DFT results

With PBEsol, we obtain for Cu4ZnAl (C2/m) (+0.75% biaxial strain in the (100) plane) a longest distance from Zn to its first shell of neighbours of 2.686 Å and a strain normal to the (100) plane of -0.666 %.
With r2SCAN, we obtain for orthorhombic GaZn2Rh6Hf3 (Immm) (at 5 GPa) a longest distance from Zn to its first shell of neighbours of 2.685 Å and a change in volume of -2.319 %.